[r²SCAN+rVV10] pristine anatase TiO2(101), surface Ti atom (bonded to 5 O and H; 0.8 Å below the adsorbate-free surface's top heavy atom) beside intact adsorbed SiHMe3, adsorbed at an areal density of 0.86/nm²: smallest bond length d(Ti–O) = 1.81 Å, longest Ti–O bond length = 2.04 Å, interatomic distance between bonded Ti and H atoms = 2.08 Å